Computed values

crystal & space group & theory & result \\
\hline
beta-VO(PO$_4$) & - & DFT (r2SCAN) & calculated smallest direct gap 2.11 eV \\
Cs$_2$AgAuCl$_6$ & I4/mmm & hybrid DFT (HSE06) & calculated smallest direct gap 1.84 eV; crystal density 4.09 g/cm^3; energy above the lowest-energy combination of other phases -5 meV/atom \\
Hg$_2$SnCl$_6$ & I$\bar{4}$ & hybrid DFT (HSE06) & calculated smallest direct gap 2.86 eV \\
SrSbO$_3$ & P2$_1$/c & hybrid DFT (HSE06) & calculated smallest direct gap 2.87 eV \\
dehydrated K-natrolite (K$_2$Al$_2$Si$_3$O$_{10}$) & - & hybrid DFT (HSE06) & calculated smallest direct gap 6.41 eV \\
SrGeI$_4$ & P2$_1$/m & hybrid DFT (HSE06) & calculated smallest direct gap 3.20 eV \\
sulvanite Cu$_3$NbTe$_4$ & - & hybrid DFT (HSE06) & calculated smallest direct gap 2.02 eV \\
Cd(OH)$_2$ & Fdd2 & hybrid DFT (HSE06) & calculated smallest direct gap 3.59 eV \\